Calculated properties

alpha-quartz SiO2 (P3221), interstitial Li, charge 0, spin 1/2, about C1 symmetry, nucleus: O with 2 Si at 1.62 to 1.71 Å, 1.71 Å from the atom with the most spin by HSE06 hybrid DFT (remark: this charge is never the stable one; its structure isn't quite that of the measured centre) -> site-projected net spin of p character (PAW sphere) 0.098 electrons
α-aluminium oxide (R-3c), pair made of the oxygen vacancy and nitrogen at the oxygen position (V_O–N_O), charge +2, spin 1/2, about C1 symmetry, nucleus: O with 4 Al at 1.87 to 1.96 Å, 2.57 Å from the atom with the most spin by HSE06 hybrid DFT -> site-projected net spin of p character (PAW sphere) 0.024 electrons